Computed values

Task: estimate the RPBE-D3//r²SCAN+rVV10 result for atomic N adsorbed on hydroxylated β-Ga2O3(010), with 5.8 terminal OH and 5.8 bridging OH per nm² (coverage 0.73 per nm², reacted: NOH (with OH from the surface, on Ga)) (remark: not checked against measurements; other products may be lower).
Answer: reactive adsorption energy relative to the gas-phase molecule (negative = exothermic) -1.95 eV

Task: estimate the DD-r²SCAN result for an Ag-on-Ti substitution (Ag_Ti) in rutile TiO2 [P4_2/mnm] (N↑ − N↓ equivalent to 1 μB at q = 0 and 0 μB at q = -1, higher-lying local minimum at q = 0) (remark: the spin is unsure; depends on the cell's size; the host also self-traps holes; such values missed their lab check).
Answer: Eem^vert (h⁺ capture, initial q = -1) 0.09 eV and optical ionization energy (vertical) for hole detrapping from charge 0 1.68 eV

Q: What does DD-PBE0 give for amorphous InGaZnO4 (cooled at 270 K/ps) (remark: a learned potential made the glass)?
A: The high-frequency dielectric constant is 3.58.

Q: What does GGA-PBEsol give for a C interstitial (C_i) in sapphire (Al2O3) (in the lowest-energy configuration along its migration path) (remark: not checked against measurements)?
A: The ΔV_rel (q = -2, EF = EV) is 15.1 Å^3 and the relaxation volume in charge state -2 with the Fermi level at the conduction band minimum is -1.3 Å^3.

Task: estimate the rev-vdW-DF2 result for SiCl3CH3/Ir(111).
Answer: change in zero-point energy upon adsorption 0 eV, net Bader charge of the adsorbate 0.04 e, adsorption-induced work function shift Δφ for a surface area of 1.03 nm² per adsorbate -0.58 eV and maximum harmonic vibrational wavenumber of the adsorbate 3038 1/cm

Q: What does r²SCAN+rVV10 give for the etch step Cl2(g) → Cl (held as an anion, near the surface but with no covalent bond to it) + Cl (on the site's own Si and its neighbour Ge), with the surface's Si-Ge (the named bond) parted (the first reaction of Cl2 near the Si-Ge dimer bond of (*Ge)(*GeCl)(*Si)SiCl) on Cl-terminated Si0.5Ge0.5(100)-(2×1) surface with one Cl per dimer atom (1.22 nm² supercell) (remark: not checked against measurements; one random arrangement of the alloy)?
A: The pre-reaction adsorption energy, negative for a bound state is -0.21 eV and the reaction energy ΔEr from the isolated reactants to the product is -0.29 eV.

Task: estimate the optB88-vdW//rev-vdW-DF2 result for the reaction Ru(Me-amd)2* → Ru(Me-amd)* + Me-amd* on Ru(10-11) (Me-amd: N,N'-dimethylacetamidinate) (remark: this method puts whole depositions too far uphill).
Answer: reaction energy E_rxn, non-interacting separate adsorbates 0.04 eV

Q: What does PBEsol on r²SCAN geometries give for Li diffusion via vacancies in W [Im-3m] (substitutional on the W site, paired with V_W) (remark: the same calculation in r2SCAN missed its lab check on differences between solutes)?
A: The activation energy for diffusion including vacancy formation, thermal equilibrium vacancies is 5.19 eV and the extrinsic diffusion activation energy (fixed vacancy concentration) is 1.77 eV.

Task: estimate the scalar-relativistic r²SCAN result for a free pair of neutral scandium and antimony atoms (lowest-energy state found, classical scattering from the repulsive branch, as a function of c.m. collision energy) (remark: not checked against measurements).
Answer: diffusion cross-section Q⁽¹⁾ at E = 100 eV 4.75 Å², diffusion cross-section Q⁽¹⁾ at E = 300 eV 2.83 Å², diffusion cross-section Q⁽¹⁾ at E = 1000 eV 1.44 Å² and diffusion cross-section Q⁽¹⁾ at E = 3000 eV 0.729 Å²

Q: What does HSE06-D3(BJ) give for the band of the Si-N stretch of NH2 bonded to Si (mixed with the motion of the slab's own bonds; one mode per cell) at the reacting site before the step N-H* + SiMe3Cl → N-SiMe2Cl* + CH4 on β-Si3N4(0001) with surface densities of 6.0 nm⁻² for NH2 and 6.0 nm⁻² for NH (1.5 nm² surface cell)?
A: The bond length averaged over the stretching bonds is 1.724 Å.

Q: What does r²SCAN ΔSCF on r²SCAN+rVV10 geometries give for a surface Si atom (bonded to 4 Ni and Si, and to N of the adsorbate; level with the adsorbate-free surface's top heavy atom) beside intact adsorbed HNEt2 on bare (010) surface of NiSi (space group Pnma, b < a and b < c) (adsorbed at an areal density of 0.89/nm²) (remark: its lab check passed, but had no case like this; the thin slab distorts; the surface is metastable, as it has a lower form)?
A: The Si 2p3/2 XPS peak position on a Fermi-referenced binding-energy scale calibrated with one measured line is 99.81 eV, the Si 2p3/2 chemical shift referenced to the substrate's own Si 2p3/2 line is 0.25 eV, the initial-state part of BE(Si 2p3/2) − BE(substrate Si 2p3/2) is 0.16 eV and the final-state contribution to the Si 2p3/2 core-level shift relative to the substrate peak is 0.09 eV.

Task: estimate the r2SCAN meta-GGA result for the P-H pair (P_Si–H_i) in quartz (SiO2) [P3_221] (defect charge of 0).
Answer: Bader effective charge of an individual O atom at a distance of 3.3 Å from the defect center -1.62 e, Bader effective charge of an individual Si atom at a distance of 3.3 Å from the defect center 3.23 e, Bader effective charge of an individual O atom at a distance of 3.6 Å from the defect center -1.62 e, Bader effective charge of an individual Si atom at a distance of 3.6 Å from the defect center 3.23 e, average Bader charge of 2 Si atoms 3.8 Å from the defect center 3.23 e and Bader effective charge of an individual O atom at a distance of 4.2 Å from the defect center -1.62 e

Q: What does ωB97M-V//ωB97X-D3(BJ) give for the gas-phase dissociation OBr2⁺ → BrO + Br⁺ (remark: not checked against measurements)?
A: The 0 K dissociation energy is 2.83 eV.

Q: What does r2SCAN meta-GGA give for aluminum-on-osmium-site plus osmium monovacancy pair in Al1 Os1 [Pm-3m] (remark: not checked against measurements; uses lower magnetic states in which it wasn't relaxed)?
A: The migration activation volume is 2.4 Å^3, the effective attempt frequency ν* from the Vineyard formula is 25 THz and the absolute value of the saddle-point imaginary phonon frequency is 2.7 THz.

Q: What does ωB97M-V//ωB97X-D3(BJ) give for gaseous FeEt(CO) (name: carbonyl(ethyl)iron) (remark: not checked against measurements; spin-contaminated)?
A: The adiabatic electron affinity (EA_a) is 0.91 eV.

Q: What does B3LYP-D4/C-PCM give for the second transition state in the aqueous cleavage of the Ti-N bond of Ti(OH)3-NHTi(OH)3 (a cluster model of the oxidised surface of a nitride of Ti) by HBr (3 further explicit waters, etchant at 1 mol/L, its parts already together, a path on which the metal first binds the new group; at this point: Ti-N breaks)?
A: The d(Ti–N) for the bond to the leaving group is 3.156 Å and the magnitude of the imaginary vibrational frequency is 70 1/cm.

Q: What does r²SCAN+rVV10 with spin–orbit coupling give for cobalt interstitial embedded in the layer of an unsupported 2H-MoSe2 monolayer (remark: the same atoms are lower as another defect; such values missed their lab check)?
A: The (+/0) charge transition level above the VBM is -0.06 eV, the (+/0) charge transition level below the CBM is 1.52 eV, the charge-state transition energy E(+1/0) on the absolute vacuum scale is -5.54 eV, the (0/-) charge transition level above the VBM is 0.97 eV, the (0/-) charge transition level below the CBM is 0.49 eV and the charge-state transition energy E(0/-1) on the absolute vacuum scale is -4.51 eV.

Task: estimate the r²SCAN+rVV10 result for polar orthorhombic (Pca21) ZrO2 with La on 6.25% of the cation sites and compensating vacancies on 1.56% of the O sites (stress-free, one quasi-random Zr30La2O63 cell, uniform polarization reversal with oxygen crossing the cation planes, through Pbcm).
Answer: average anion displacement relative to the cations 0.708 Å and path-averaged dynamical charge of the anion -2.02 e

Task: estimate the transition-state theory on RPBE with PBEsol's prefactor result for one adsorbed palladium atom on the (111) surface of Pd (remark: the same calculation in r2SCAN+rVV10 missed its lab check on barriers; the slab's magnetism may be an artefact; only a scale, as the barrier is under 3 kT).
Answer: surface-diffusion hop rate per path, lowest-barrier direction, 250 °C 2e+11 s⁻¹ and surface-diffusion hop rate per path, lowest-barrier direction, 400 °C 3.3e+11 s⁻¹

Task: estimate the r²SCAN + T-matrix and Boltzmann transport result for Zr on Mg's site in MgO [Fm-3m] (charge +2, no free-carrier scattering, 1e20 defects/cm³) (remark: this method missed its lab check on dopants that give free carriers; the defect's scattering is probably a little low).
Answer: lattice thermal conductivity reduction at 300 K 27 % and additional thermal resistivity at 300 K 6.8 m K/kW

Q: What does r²SCAN on r²SCAN+rVV10 geometries give for reacted BuSH (split into C4H9S (on Mo) and H (on Mo)) on Mo(110), with half a layer of O in threefold hollows (2×1) (coverage 0.89 per nm²) (remark: other products may be lower)?
A: The work function Φ of the adsorbate/substrate system is 4.36 eV.

Q: What does r2SCAN meta-GGA give for N on the Ga site (N_Ga) in wurtzite GaN [P6_3mc] (net magnetization 1 μB (q = +1), 0 μB (q = 0)) (remark: such barriers missed their lab check, and real ones can be far lower)?
A: The classical thermal barrier for electron capture from the 1D configuration-coordinate model, starting charge state +1 is 0.10 eV, the non-radiative electron-capture barrier by Marcus theory, starting from charge state +1 is 0.06 eV and the Marcus barrier for valence-band hole capture by the 0 charge state is 0.26 eV.

Task: estimate the r²SCAN+rVV10 result for the reaction Si-F + HBr → Si-Br + HF of one molecule with one Si-F bond in fluorosilicate glass (SiOF) with 7% F (modelled as Si36F8O68) (at one 1.58 Å bond picked for a low transition state, with the attacked Si bonded to 1 F and 3 O, and the leaving F to 1 Si) (remark: barely checked against measurements; the glass is a bond-switching model; probably about 0.2 eV too low, to judge by coupled cluster on molecules).
Answer: reaction barrier measured from the free molecule and the empty glass 1.39 eV and activation energy Ea from the lowest-energy pre-reaction state at the bond 1.81 eV

Task: estimate the GGA-PBEsol result for the Σ21 (111) twist grain boundary in diamond-cubic Si (remark: not checked against measurements; the cut leaves faces that lie above the crystal's plain ones).
Answer: W_sep (work of separation) 2.62 J m⁻²

Task: estimate the optB88-vdW//r²SCAN+rVV10 result for the reaction O-[C6H11]* + Ru(EtCp)2 → O-Ru(EtCp)* + [C6H11]EtCp (Ru(EtCp)2 = bis(ethylcyclopentadienyl)ruthenium) at a full inhibitor layer of 3-hexyne (bound by hexyne + H* → C6H11*; 3.0 per nm²), less one molecule per cell, on hydroxylated m-ZrO2(-111) surface (4.5 bridging OH/nm²) (surface cell area 1.33 nm²) (remark: not checked against measurements; other bonds change too; the reference layer relaxed to a lower form).
Answer: reaction energy from the separated reactants to the adsorbed products 1.17 eV

Q: What does GGA-PBEsol give for wurtzite GaN with Sc on 8.33% of the cation sites ((0001) film at 0% biaxial strain, one quasi-random Ga44Sc4N48 cell, single domain) (remark: not checked against measurements)?
A: The C11 is 320 GPa, the C12 is 130 GPa, the C13 is 103 GPa, the C33 is 335 GPa and the C44 is 85 GPa.

Task: estimate the RPBE on rescaled PBEsol geometries result for the step (edge ∥ [011]) on the (100) surface (Al termination) of Al1 Ru1 [Pm-3m] (unreconstructed, one layer high, from the vicinal (6 -1 1) surface with terraces 12.6 Å wide, third lowest-energy edge termination in PBEsol at midway chemical potentials, whose least coordinated atom is Al with 7 neighbours, with 1 fewer Al atom per period than the crystal and its terraces would have) (remark: the same calculation in r2SCAN+rVV10 missed its lab check).
Answer: formation energy per step period at the center of the chemical potential range bounded by the pure elements 1920 meV, step formation energy β per unit length (chemical potentials halfway between the elemental limits) 449.4 meV/Å, step energy per repeat unit under Ru-rich conditions (Δμ_Ru = 0 relative to elemental Ru) 1290 meV and step energy per repeat unit under Al-rich conditions (Δμ_Al = 0 relative to elemental Al) 2549 meV

Q: What does transition-state theory on HSE06-D3(BJ)//r²SCAN+rVV10 give for bis(ethylcyclopentadienyl)ruthenium adsorbed on amorphous MoO3 slab with a surface OH density of 4.1 per nm², modeling the native oxide on molybdenum (cell footprint 1.46 nm², gas pressure set to 10 Pa) (remark: not checked against measurements; an electron probably moves on adsorption; its electronic state is in doubt; one patch of a glass that a learned potential made; the adsorbed molecule is an ion)?
A: The log10 θeq of the intact molecule at 250 °C, neglecting reactions is 0.0.

Q: What does transition-state theory on r²SCAN+rVV10 (no better than guessing on published processes) give for the initial uptake of MoCl5 after the inhibitor trimethoxy(phenyl)silane (100 Pa; a full layer wherever it stays) on bare TiN(100) versus amorphous SiO2 with 4.1 OH per nm² (precursor at 10 Pa) (remark: this method missed its lab check on sticking probabilities; first steps on ideal surfaces, not a film's selectivity; one patch of a glass that a learned potential made; the slab has a lower form; this approach missed its lab check on selectivity)?
A: The decimal log of the ratio of uptake rates on TiN(100) and on SiO2 at 250 °C is 1.0, the decimal log of the ratio of uptake rates on TiN(100) and on SiO2 at 400 °C is 1.8 and the decimal log of the ratio of uptake rates on TiN(100) and on SiO2 at 550 °C is 2.2.

Q: What does LAK on r²SCAN geometries give for a Zn atom (neighbours O at 1.99, 2.06, 2.13 and 2.19 Å; H at 1.79 Å; nearest metal Zn at 2.86 Å; 1.79 Å from the defect) at interstitial H (charge 0; as H on metal; nearest metals Zn at 1.7 Å, Zn at 1.8 Å, Zn at 2.4 Å, Zn at 2.7 Å and Zn at 3.4 Å) in amorphous Ga-Zn oxide (Ga:Zn = 1:5) (remark: a learned potential made the glass; the structure isn't a minimum in HSE06; the isotropic part lacks core polarization; this form is never the stable one in HSE06)?
A: The A_iso(⁶⁷Zn) is -5.3 MHz, the smallest-magnitude principal value of the ⁶⁷Zn hyperfine tensor is 5.4 MHz, the intermediate-magnitude principal value of the ⁶⁷Zn hyperfine tensor is -8.1 MHz and the ⁶⁷Zn HFC tensor principal value of greatest magnitude is -13.1 MHz.

Task: estimate the ωB97X-D3(BJ) result for gaseous SiPhF2⁺ (singlet, cation of: difluoro(phenyl)silicon).
Answer: Si(center)–C(ligand) distance 1.761 Å, Si(center)–F(ligand) distance 1.544 Å, θ(C–Si–F) 123 ° and angle between two Si–F bonds 113 °

Q: What does LAK + Landauer transport give for Ag at the grain boundary of a Σ3 (112)[1-10] symmetric tilt bicrystal of fcc Cu (solute in place of Cu, solute density per area 3.19 nm⁻²) (remark: the same calculation in r2SCAN missed its lab check on pure metals' clean boundaries; may not be converged)?
A: The solute contribution to the specific grain boundary resistance is 0.043 fΩ m², the RA is 0.152 fΩ m², the average reflection probability R is 14.6 % and the Landauer conductance per unit area is 0.9611 ×10¹⁵ S/m².